Q: What does B2GP-PLYP-D3(BJ)//ωB97X-D3(BJ) give for the gas-phase dissociative ionization e⁻ + Pt(CO)3(CNMe) → Pt(CO)3⁺ + CNMe + 2 e⁻ (CNMe: methyl isocyanide) (remark: not checked against measurements)?
A: The thermochemical threshold energy at 0 K is 9.66 eV.

Q: What does CCSD(T)//ωB97X-D3(BJ) give for the gas-phase ion-pair formation e⁻ + GaMe(OSiMe3) → GaMe⁺ + OSiMe3⁻ + e⁻ (remark: not checked against measurements)?
A: The thermochemical threshold energy at 0 K is 8.01 eV.

Q: What does CCSD(T)//ωB97X-D3(BJ) give for the gas-phase dissociative ionization e⁻ + PhPO3H2 → C6H6O2P (SMILES O=[P](O)c1ccccc1) + OH⁺ + 2 e⁻ (parent molecule: phenylphosphonic acid) (remark: not checked against measurements)?
A: The thermochemical threshold energy at 0 K is 18.02 eV.

Task: estimate the B2GP-PLYP-D3(BJ)//ωB97X-D3(BJ) result for the gas-phase dissociative ionization e⁻ + TeCl(NiPr2) → TeCl + NiPr2⁺ (rearranged) + 2 e⁻ (remark: not checked against measurements).
Answer: thermochemical threshold energy at 0 K 6.65 eV

Task: estimate the B2GP-PLYP-D3(BJ)//ωB97X-D3(BJ) result for the gas-phase dissociative electron attachment e⁻ + VCp(OH) → V(OH) + Cp⁻ (remark: not checked against measurements).
Answer: thermochemical threshold energy at 0 K 2.85 eV

Q: What does CCSD(T)//ωB97X-D3(BJ) give for the gas-phase dissociative electron attachment e⁻ + Te(tBu)Cl → Te(tBu) + Cl⁻ (remark: not checked against measurements)?
A: The thermochemical threshold energy at 0 K is -0.83 eV.

Q: What does B2GP-PLYP-D3(BJ)//ωB97X-D3(BJ) give for the gas-phase dissociative electron attachment e⁻ + PdCp2 → PdCp⁻ (rearranged) + Cp (remark: not checked against measurements; a ground state's spin is unsure)?
A: The thermochemical threshold energy at 0 K is 1.15 eV.

Task: estimate the r2SCAN-D4//ωB97X-D3(BJ) result for the gas-phase dissociative electron attachment e⁻ + Ti(NEt2)4 → Ti(NEt2)3 + NEt2⁻ (remark: not checked against measurements).
Answer: thermochemical threshold energy at 0 K 2.61 eV

Task: estimate the CCSD(T)//ωB97X-D3(BJ) result for the gas-phase dissociative ionization e⁻ + ZrH(vinyl)3 → ZrH(vinyl)2⁺ + C2H3 + 2 e⁻ (remark: not checked against measurements).
Answer: thermochemical threshold energy at 0 K 9.73 eV

Q: What does ωB97M-V//ωB97X-D3(BJ) give for the gas-phase dissociative ionization e⁻ + Cr(CO)5(NCMe) → Cr(CO)4(NCMe) + CO⁺ + 2 e⁻ (NCMe: acetonitrile) (remark: not checked against measurements)?
A: The thermochemical threshold energy at 0 K is 15.66 eV.

Task: estimate the PBE0-D3(BJ)//ωB97X-D3(BJ) result for the gas-phase dissociative ionization e⁻ + InMe2(iPr-amd) → InMe(iPr-amd) + CH3⁺ + 2 e⁻ (iPr-amd: N,N'-diisopropylacetamidinato) (remark: not checked against measurements).
Answer: thermochemical threshold energy at 0 K 12.70 eV

Task: estimate the CCSD(T)//ωB97X-D3(BJ) result for gas-phase dissociative attachment (e + CF<sub>3</sub>CHFCF<sub>3</sub> → CF<sub>3</sub>⁻ + CF<sub>3</sub>CHF) (parent molecule: 1,1,1,2,3,3,3-heptafluoropropane) (remark: not checked against measurements).
Answer: thermochemical threshold energy at 0 K 2.25 eV